Calculated properties

Crystal & Space group & Method & Result \\
\hline
YFeIrGe2 & I-4m2 & r2SCAN meta-GGA & n(Ge 4s) per atom summed over filled states 1.3; germanium 4s band centre (filled states only, Fermi level at zero) -9.91 eV; n(Ge 4p) per atom summed over filled states 3.0; germanium 4p band centre (filled states only, Fermi level at zero) -4.10 eV \\
MgNiP & P$\bar{6}$2m & r2SCAN meta-GGA & n(Ni 3d) per atom summed over filled states 8.9; nickel 3d band centre (filled states only, Fermi level at zero) -2.26 eV; n(P 3p) per atom summed over filled states 4.5; phosphorus 3p band centre (filled states only, Fermi level at zero) -4.48 eV \\
Ga2TeSe4 & I4/m & r2SCAN+rVV10 & n(Ga 4s) per atom summed over filled states 1.0; barycentre of the filled part of the Ga 4s band referenced to the valence band edge E$_v$ -7.05 eV; n(Ga 4p) per atom summed over filled states 1.7; n(Te 5s) per atom summed over filled states 2.0; barycentre of the filled part of the Te 5s band referenced to the valence band edge E$_v$ -10.17 eV; n(Te 5p) per atom summed over filled states 3.7 \\
Sc2Cr3Ge4 & P21/c & r2SCAN meta-GGA & n(Ge 4p) per atom summed over filled states 3.1; germanium 4p band centre (filled states only, Fermi level at zero) -3.29 eV \\
CsGaZrBr6 & P-31c & r2SCAN+rVV10 & n(Br 4p) per atom summed over filled states 5.4; barycentre of the filled part of the Br 4p band referenced to the valence band edge E$_v$ -2.33 eV \\
NiPd3Se8 & C2/m & r2SCAN+rVV10 & n(Ni 3d) per atom summed over filled states 8.6; nickel 3d band centre (filled states only, Fermi level at zero) -2.76 eV; n(Pd 4d) per atom summed over filled states 8.7; palladium 4d band centre (filled states only, Fermi level at zero) -4.03 eV; n(Se 4p) per atom summed over filled states 4.3; selenium 4p band centre (filled states only, Fermi level at zero) -3.65 eV \\
Rb2CuF4 & Cmce & r2SCAN+U & n(Rb 4p) per atom summed over filled states 6.0; barycentre of the filled part of the Rb 4p band referenced to the valence band edge E$_v$ -8.35 eV; n(Cu 3d) per atom summed over filled states 9.1; barycentre of the filled part of the Cu 3d band referenced to the valence band edge E$_v$ -2.67 eV; n(F 2p) per atom summed over filled states 5.8; barycentre of the filled part of the F 2p band referenced to the valence band edge E$_v$ -2.39 eV \\
Cu$_3$RhF$_8$ & P1 & r2SCAN+U & n(Cu 3d) per atom summed over filled states 9.4; barycentre of the filled part of the Cu 3d band referenced to the valence band edge E$_v$ -3.59 eV; n(Rh 4d) per atom summed over filled states 7.1; barycentre of the filled part of the Rh 4d band referenced to the valence band edge E$_v$ -3.13 eV; n(F 2p) per atom summed over filled states 5.6; barycentre of the filled part of the F 2p band referenced to the valence band edge E$_v$ -5.79 eV \\
AuIn5 & C2/m & r2SCAN meta-GGA & n(Au 5d) per atom summed over filled states 9.6; gold 5d band centre (filled states only, Fermi level at zero) -5.06 eV; n(In 5s) per atom summed over filled states 1.2; indium 5s band centre (filled states only, Fermi level at zero) -5.02 eV; n(In 5p) per atom summed over filled states 1.8; indium 5p band centre (filled states only, Fermi level at zero) -3.46 eV \\
ErPt$_2$Si & Pnma & r2SCAN meta-GGA & n(Er 5d) per atom summed over filled states 2.1; erbium 5d band centre (filled states only, Fermi level at zero) -3.38 eV; n(Pt 5d) per atom summed over filled states 9.0; platinum 5d band centre (filled states only, Fermi level at zero) -3.98 eV; n(Si 3p) per atom summed over filled states 2.9; silicon 3p band centre (filled states only, Fermi level at zero) -4.53 eV \\
La2Cu4Ga3Si & P-4m2 & r2SCAN meta-GGA & n(La 5d) per atom summed over filled states 2.3; lanthanum 5d band centre (filled states only, Fermi level at zero) -2.42 eV; n(La 4f) per atom summed over filled states 0.2; lanthanum 4f band centre (filled states only, Fermi level at zero) -1.79 eV; n(Cu 3d) per atom summed over filled states 9.7; copper 3d band centre (filled states only, Fermi level at zero) -3.34 eV \\
Ag$_3$Ga$_2$ & Pnma & r2SCAN meta-GGA & n(Ag 4d) per atom summed over filled states 9.8; silver 4d band centre (filled states only, Fermi level at zero) -5.17 eV; n(Ga 4s) per atom summed over filled states 1.4; gallium 4s band centre (filled states only, Fermi level at zero) -6.15 eV; n(Ga 4p) per atom summed over filled states 2.3; gallium 4p band centre (filled states only, Fermi level at zero) -3.51 eV \\
Gd2B4O9 & P-1 & r2SCAN meta-GGA & n(O 2p) per atom summed over filled states 4.9; barycentre of the filled part of the O 2p band referenced to the valence band edge E$_v$ -2.94 eV \\
Na$_2$CaCuF$_6$ & P2$_1$/c & r2SCAN+U & n(Cu 3d) per atom summed over filled states 9.1; barycentre of the filled part of the Cu 3d band referenced to the valence band edge E$_v$ -2.75 eV; n(F 2p) per atom summed over filled states 5.8; barycentre of the filled part of the F 2p band referenced to the valence band edge E$_v$ -2.53 eV \\
Sr$_3$CuAg & C2/m & r2SCAN meta-GGA & n(Cu 3d) per atom summed over filled states 9.9; copper 3d band centre (filled states only, Fermi level at zero) -3.00 eV; n(Ag 4d) per atom summed over filled states 9.9; silver 4d band centre (filled states only, Fermi level at zero) -4.95 eV \\
K$_8$(H$_6$TeO$_6$)(P$_8$O$_{24}$)·2H$_2$O & P$\bar{1}$ & r2SCAN meta-GGA & n(Te 5s) per atom summed over filled states 0.8; barycentre of the filled part of the Te 5s band referenced to the valence band edge E$_v$ -10.14 eV; n(Te 5p) per atom summed over filled states 1.4; barycentre of the filled part of the Te 5p band referenced to the valence band edge E$_v$ -5.80 eV; n(O 2p) per atom summed over filled states 5.0; barycentre of the filled part of the O 2p band referenced to the valence band edge E$_v$ -2.51 eV \\
Au$_4$Be$_3$ & I4/mmm & r2SCAN meta-GGA & n(Au 5d) per atom summed over filled states 9.6; gold 5d band centre (filled states only, Fermi level at zero) -5.35 eV \\
Y$_3$Si$_5$ON$_9$ & Pbcm & r2SCAN meta-GGA & n(N 2p) per atom summed over filled states 4.5; barycentre of the filled part of the N 2p band referenced to the valence band edge E$_v$ -3.11 eV \\
SrHfZr2N4 & R3m & r2SCAN meta-GGA & n(Hf 5d) per atom summed over filled states 2.1; hafnium 5d band centre (filled states only, Fermi level at zero) -4.70 eV; n(Zr 4d) per atom summed over filled states 2.4; zirconium 4d band centre (filled states only, Fermi level at zero) -4.23 eV; n(N 2p) per atom summed over filled states 4.3; nitrogen 2p band centre (filled states only, Fermi level at zero) -4.53 eV \\
C$_{15}$H$_{14}$N$_4$O & P2$_1$ & r2SCAN+rVV10 & n(N 2p) per atom summed over filled states 3.2; barycentre of the filled part of the N 2p band referenced to the valence band edge E$_v$ -5.05 eV \\
Hg$_2$SnSe$_4$ & I$\bar{4}$ & r2SCAN+rVV10 & n(Hg 5d) per atom summed over filled states 10; barycentre of the filled part of the Hg 5d band referenced to the valence band edge E$_v$ -6.46 eV; n(Sn 5s) per atom summed over filled states 1.3; barycentre of the filled part of the Sn 5s band referenced to the valence band edge E$_v$ -8.07 eV; n(Sn 5p) per atom summed over filled states 2.1; n(Se 4p) per atom summed over filled states 4.7 \\
FeOTe & Pmma & r2SCAN+rVV10 & n(Te 5p) per atom summed over filled states 4.0; tellurium 5p band centre (filled states only, Fermi level at zero) -3.54 eV \\
Sc3AuAl3Si2 & P-62m & r2SCAN meta-GGA & n(Si 3p) per atom summed over filled states 3.2; silicon 3p band centre (filled states only, Fermi level at zero) -3.60 eV \\
BaRhAl2 & Pnma & r2SCAN meta-GGA & n(Ba 5p) per atom summed over filled states 5.9; barium 5p band centre (filled states only, Fermi level at zero) -13.70 eV; n(Rh 4d) per atom summed over filled states 8.6; rhodium 4d band centre (filled states only, Fermi level at zero) -2.59 eV; n(Al 3p) per atom summed over filled states 2.4; aluminum 3p band centre (filled states only, Fermi level at zero) -2.70 eV \\
Y8PSe3S4 & R-3m & r2SCAN meta-GGA & n(Y 4d) per atom summed over filled states 2.2; n(P 3p) per atom summed over filled states 3.9; phosphorus 3p band centre (filled states only, Fermi level at zero) -3.60 eV; n(Se 4p) per atom summed over filled states 4.7; selenium 4p band centre (filled states only, Fermi level at zero) -4.98 eV; n(S 3p) per atom summed over filled states 4.6 \\
Ca2Pt4CuGe3 & P-4m2 & r2SCAN meta-GGA & n(Ge 4p) per atom summed over filled states 3.1; germanium 4p band centre (filled states only, Fermi level at zero) -4.01 eV \\
Mo6Co7 & R-3m & r2SCAN meta-GGA & n(Mo 4d) per atom summed over filled states 5.3; molybdenum 4d band centre (filled states only, Fermi level at zero) -2.66 eV; n(Co 3d) per atom summed over filled states 7.7; cobalt 3d band centre (filled states only, Fermi level at zero) -2.80 eV \\
CsAgNpSe$_3$ & Cmcm & r2SCAN+rVV10 & n(Cs 5p) per atom summed over filled states 6.0; barycentre of the filled part of the Cs 5p band referenced to the valence band edge E$_v$ -8.09 eV; n(Ag 4d) per atom summed over filled states 9.7; barycentre of the filled part of the Ag 4d band referenced to the valence band edge E$_v$ -3.80 eV; n(Np 6d) per atom summed over filled states 2.3; n(Np 5f) per atom summed over filled states 4.0 \\
CeCuSi & P63/mmc & r2SCAN meta-GGA & n(Ce 5d) per atom summed over filled states 2.2; cerium 5d band centre (filled states only, Fermi level at zero) -2.47 eV; n(Ce 4f) per atom summed over filled states 1.1; cerium 4f band centre (filled states only, Fermi level at zero) -0.30 eV; n(Cu 3d) per atom summed over filled states 9.7; copper 3d band centre (filled states only, Fermi level at zero) -3.40 eV \\
Sc$_8$Fe$_2$Al & C2/m & r2SCAN meta-GGA & n(Sc 3d) per atom summed over filled states 1.9; scandium 3d band centre (filled states only, Fermi level at zero) -1.37 eV; n(Fe 3d) per atom summed over filled states 6.9; iron 3d band centre (filled states only, Fermi level at zero) -2.01 eV; n(Al 3p) per atom summed over filled states 3.0; aluminum 3p band centre (filled states only, Fermi level at zero) -1.78 eV \\
CsK$_2$In$_3$F$_{12}$ & R$\bar{3}$m & r2SCAN meta-GGA & n(In 5p) per atom summed over filled states 0.5; barycentre of the filled part of the In 5p band referenced to the valence band edge E$_v$ -2.48 eV; n(F 2p) per atom summed over filled states 5.7; barycentre of the filled part of the F 2p band referenced to the valence band edge E$_v$ -1.20 eV \\
CsNa2SbCl6 & R3 & r2SCAN+rVV10 & n(Cs 5p) per atom summed over filled states 6.0; barycentre of the filled part of the Cs 5p band referenced to the valence band edge E$_v$ -6.63 eV; n(Sb 5s) per atom summed over filled states 1.9; barycentre of the filled part of the Sb 5s band referenced to the valence band edge E$_v$ -6.90 eV; n(Sb 5p) per atom summed over filled states 1.9; n(Cl 3p) per atom summed over filled states 5.6 \\